DFT results

Crystal & Space group & System & Method & Remark & Result \\
\hline
NbTa2Mo & Fm-3m & - & rev-vdW-DF2 & - & average DOS within approximately ±0.2 eV of the Fermi level 1.109 states/eV per atom; average Fermi velocity 5.876 10⁵ m/s; G$_{Hill}$ 52.76 GPa; E$_{Hill}$ 146.3 GPa; single-crystal elastic constant C11 309.7 GPa; single-crystal elastic constant C12 167.4 GPa \\
silver tin gallium fluoride AgSnGaF$_{6}$ & P312 & - & RPA@r2SCAN & - & ΔH$_{f}$ -2.21 eV atom⁻¹ \\
NaCl-type indium monotelluride & - & -2% uniaxial deformation along [111] & N12 & - & lowest Γ-point phonon frequency excluding acoustic modes (imaginary reported as negative) 73.80 cm^-1 \\
weberite-type Y$_{3}$TaO$_{7}$ & C222$_{1}$ & - & r2SCAN+rVV10 & - & ΔH$_{f}$ -3.78 eV atom⁻¹ \\
BaPbF4 & P4/mmm & - & SevenNet-l3i5 (machine-learned potential) & - & G$_{Hill}$ 23.81 GPa; E$_{Hill}$ 63.29 GPa; single-crystal elastic constant C11 93.80 GPa; single-crystal elastic constant C12 46.02 GPa; single-crystal elastic constant C13 44.00 GPa; single-crystal elastic constant C33 100.1 GPa \\
Bi2 Na2 O2 S1 Se1 & P4mm & -1.5% uniaxial deformation along [001] & BLYP & - & average volume per atom 20.6 Å³ per atom \\
Sr4N2ClI & R-3m & - & r2SCAN+D4 & - & calculated E$_{g}$ (direct) 2.243 eV \\
intermetallic La$_{3}$CaAu & Pm$\bar{3}$m & - & MACE-MPA-0 (machine-learned potential) & - & bulk modulus B$_{0}$ 34 GPa \\
strontium orthoplumbate & I4/mmm & - & mBJ & - & m$_{e}$* 0.50 m_0 \\
ordered Zn$_{0.25}$Hg$_{0.75}$S & Amm2 & - & DFT-r2SCAN & - & ρ 6.484 g/cm3; mean nearest-neighbour distance 2.440 Å; a-axis length 4.102 Å; lattice parameter b 10.19 Å; c-axis lattice parameter 9.747 Å; mean separation ⟨d⟩ between zinc and its 4 closest neighbors 2.379 Å \\
yttrium silver telluride YAgTe$_{2}$ & C2/m & - & DFT-PBEsol & doubtful: it relaxed to a cell whose proportions differ from the given one's by over 8% & lowest Γ-point phonon frequency excluding acoustic modes (imaginary reported as negative) 61.16 cm^-1; orientationally averaged electronic relative permittivity ε$_{r}$,∞ 16.00; isotropically averaged refractive index n(λ → ∞) 4.000 \\
intermetallic TiTaWAl & P4mm & - & rSCAN & - & ΔH$_{f}$ -0.25 eV atom⁻¹ \\
ordered AuGa$_{0.5}$Al$_{0.5}$O$_{2}$ & Pnnm & - & PBE0 & - & calculated energy gap 2.21 eV \\
Cu2Al2SeS3 & C2 & - & MACE-MPA-0 (machine-learned potential) & - & lowest Γ-point phonon frequency excluding acoustic modes (imaginary reported as negative) 70.03 cm^-1 \\
trigonal LiLaSe₂ & P3̄m1, #164 & - & DFT-r2SCAN & - & average volume per atom 26.6 Å³ per atom \\
fluorite-type PtAl2 & Fm-3m & +2.4% uniaxial strain along [111], other dimensions held & DFT-r2SCAN & - & average DOS within approximately ±0.2 eV of the Fermi level 0.383 states/eV per atom; average Fermi velocity 10.24 10⁵ m/s; E(ε) − E(0) 6.434 meV atom⁻¹; σ (uniaxial, tension positive) 4.829 GPa \\